{"formula": "S3Br", "sg": "P-1, #2", "xc": "HSE", "calculated band gap [eV]": 2.5}
{"formula": "CsTh3S4", "sg": "R-3m", "xc": "r²SCAN", "formation energy [eV/atom]": -2.0}
{"formula": "Zr2PN", "sg": "P6_3/mmc, #194", "xc": "r2SCAN+rVV10", "density [g/cm³]": 6.26, "energy above competing phases [meV/atom]": 93, "cohesive energy [eV/atom]": 6.77, "states at Fermi level [per eV per atom]": 0.14}
{"formula": "TiPdBa2O6", "sg": "P3m1, #156", "xc": "HSE", "formation energy [eV/atom]": -2.3}
{"formula": "Ti6MgCa5O18", "sg": "P3, #143", "xc": "HSE", "calculated band gap [eV]": 5.3}
{"formula": "actinium mononitride (AcN)", "sg": "P6_3mc, #186", "xc": "HSE", "net magnetic moment [μB/atom]": 0.0}
{"formula": "PbI2", "sg": "P63/mmc", "case": "carriers: holes", "xc": "a calculation of masses (PBEsol's bands fitted to HSE06's, with spin-orbit coupling)", "assured complexity factor of the holes in HSE06": 0.8, "least vertical distance from the holes' band to the next, near its edge, in HSE06 [eV]": 0.33}
{"formula": "MgLi6O4", "sg": "R-3m, #166", "xc": "HSE", "calculated band gap [eV]": 6.9}
{"formula": "LuPt", "sg": "Pm-3m", "xc": "r²SCAN", "formation energy [eV/atom]": -1.3, "measured": "LuPt (Pnma): formation enthalpy = -236.8 kJ/mol, or -1.227 eV/atom (298 K, high temperature calorimetry)"}
{"formula": "SnCd2Li2", "sg": "P4/mbm, #127", "xc": "GGA-PBEsol", "density [g/cm³]": 6.03, "states at Fermi level [per eV per atom]": 0.29}
{"formula": "arsenous iodide (AsI3)", "sg": "R-3, #148", "xc": "HSE06+D3", "net magnetic moment [μB/atom]": 0.0}
{"formula": "Y2CaC6", "sg": "C2/m, #12", "xc": "r²SCAN", "width of the clear window above the lowest plasmon [eV]": 0.93, "width of the hyperbolic range of photon energy [eV]": 0.26, "chroma C*": 52, "lightness L*": 87, "redness a*": -5, "yellowness b*": 52}